Calculated properties

With r²SCAN, we obtain for Ta4Be2C5 [P-3m1] an RMS Fermi velocity v$_{F}$,rms of 6.04 10⁵ m/s, an a-axis plasma energy ħω_p of 5.59 eV, a b-axis plasma energy ħω_p of 5.59 eV and a Drude plasma frequency for E ∥ c of 1.80 eV.
With r2SCAN+rVV10, we obtain for the Be$_{2}$ClF$_{7}$ (111) surface [No. 9] (remark: may be polar) a surface energy of 0.55 J m⁻².